Within r²SCAN, interstitial hydrogen in amorphous Ga2O3 (H attached to Ga (1.63 Å) and a second Ga (1.78 Å), 2.38 Å from the closest O, charge state q = -1) (remark: a learned potential made the glass; this method's wavenumbers just missed their lab check) is found to have a largest harmonic wavenumber of the hydrogen vibrations of 1733 1/cm and a Bader net charge on hydrogen of -0.48 e. Within r²SCAN, an O vacancy holding one H in amorphous In-Ga-Zn oxide (In:Ga:Zn = 2:3:1) (charge +1, with H bonded to Ga at 1.69 Å, In at 1.94 Å, and 2.55 Å from the nearest O) (remark: a learned potential made the glass; this method's wavenumbers just missed their lab check) is found to have a largest harmonic wavenumber of the hydrogen vibrations of 1576 1/cm and a Bader net charge on hydrogen of -0.46 e. Within r²SCAN, interstitial H in amorphous In-Ga-O with an In/Ga atomic ratio of 3/1 (H attached to In (1.82 Å) and a second In (2.21 Å), 2.52 Å from the closest O, charge state q = -1) (remark: a learned potential made the glass; this method's wavenumbers just missed their lab check) is found to have a largest harmonic wavenumber of the hydrogen vibrations of 1468 1/cm and a Bader net charge on hydrogen of -0.45 e. interstitial H in amorphous In-Ga oxide (In:Ga = 2:1) (charge -1, with H bonded to In at 1.89 Å, In at 2.29 Å, and 2.45 Å from the nearest O) was studied in r²SCAN (remark: a learned potential made the glass; this method's wavenumbers just missed their lab check), where its largest harmonic wavenumber of the hydrogen vibrations equals 1200 1/cm and its Bader net charge on hydrogen equals -0.46 e.